According to r²SCAN+rVV10, the reaction Ga(CH3)3(g) → Ga(CH3)2* + CH3* (dissociative adsorption; Ga(CH3)2 goes to the P atom and CH3 to the In atom) at two bonded surface atoms (bare In and bare P) on clean InP(111)A-(2×2) surface (1.80 nm² surface cell) has a length of the newly formed Ga-P bond in the product of 2.43 Å and a length of the newly formed C-In bond in the product of 2.18 Å.

According to r²SCAN+rVV10//rev-vdW-DF2, the reaction HfCp2* → Hf(Cp)* + (Cp)* on Si-terminated HfSi(210) (axes b < c < a) (remark: this method puts whole depositions too far uphill) has a reaction energy relative to isolated adsorbed species, without coadsorbate interactions of -0.16 eV.

According to RPBE//rev-vdW-DF2, SiH3SiH2 on the Si-terminated (10-12) surface of TaSi2 precovered with 9.2 Cl/nm² (surface cell area 1.53 nm²) (remark: the same calculation in rev-vdW-DF2 missed its lab check on clean surfaces; the surface itself rearranges; the layer rearranges into a higher form than its reference, and a lower one may exist; the layer has a lower arrangement that the search missed; may include a further rebuilding of the surface; the layer is metastable) has a formation energy relative to SiH4(g) and H2(g) of 1.62 eV.

According to r²SCAN on HSE06 geometries, the Al_Ga–Zn_Ga complex in β-gallium(III) oxide (space group C2/m) (charge +1, spin 1, on the Ga site with 4 O at a mean 1.84 Å and the Ga site with 6 O at a mean 2.00 Å, about C1 symmetry, nucleus: Ga with 4 O at 1.81 to 1.91 Å, 4.82 Å from the atom with the most spin) (remark: the isotropic part lacks core polarization; in a test radical the isotropic part was over 25% off the all-electron value) has an isotropic hf interaction constant a of ⁶⁹Ga of -31.8 MHz and a ⁶⁹Ga anisotropic hyperfine parameter b (A∥ = a + 2b) of 0.51 MHz.

At the PBE0-D3(BJ)//ωB97X-D3(BJ) level, the bimolecular gas-phase abstraction step O + SiH2I2 → SiHI2 + OH shows a ΔH_r(T = 298 K) of -78.5 kJ/mol.

According to r²SCAN+rVV10, a (001)-oriented SrTiO3/CaTiO3 perovskite superlattice (3 and 1 cation planes in turn, stress-free, space group Pmc21) (remark: not checked against measurements) has a greatest distance of any O atom from its ideal site of 0.38 Å.

According to PBEsol ΔSCF on r²SCAN+rVV10 geometries, an N atom (in a molecule with no bond to the surface; bonded to 2 C and Hf; accepting an H bond from N; one of 4 alike) of intact adsorbed Hf(NEtMe)4 on β-Si3N4(0001) with 6.0 NH2 and 6.0 NH per nm² (coverage 0.67 per nm²) (remark: its lab check passed, but had no case like this) has a N 1s binding energy (referenced to the vacuum level of the adsorbate-free surface, calibrated to one measured line) of 402.25 eV and a ΔBE(N 1s) vs. the substrate peak of 1.70 eV.

At the DD-r²SCAN level, Se on As's site next to a vacancy of As in zinc-blende GaAs (space group F-43m) (net spin 0 μB at charge +2 and 1 μB at charge +1) (remark: one charge is never the lowest (negative U); the pair isn't bound at some charges; such values missed their lab check) shows a vertical emission energy for radiative capture of an electron by the defect in charge state +2 of 0.28 eV and a vertical absorption energy for exciting a valence band electron to the defect at charge +2 of 1.07 eV.